## Cr<sub>4</sub>CoIr<sub>3</sub> (I4/mmm, #139)
r2SCAN results
largest spin moment within a sphere: 2.64 μB

## Nb10Ge6B (P-31m)
r2SCAN results
absorption of a small sphere in water (400 to 700 nm): 13 μm²/μm³
absorption of a small sphere in water (700 to 1350 nm): 4.4 μm²/μm³

## AuSbTe<sub>2</sub> (R-3m, #166)
r²SCAN+rVV10 results
shear modulus: 24.1 GPa
Young's modulus: 65.1 GPa
Poisson ratio: 0.35
density: 8.87 g/cm³
hydrostatic bulk modulus: 71.6 GPa
universal anisotropy index: 1.0

## Pd<sub>2</sub>InS<sub>3</sub> (P-3m1, #164)
r2SCAN results
interband ε2 (0.5 eV): 71
interband ε2 (0.75 eV): 28
interband ε2 (1 eV): 23
interband ε2 (1.25 eV): 16
interband ε2 (1.5 eV): 10
interband ε2 (2 eV): 12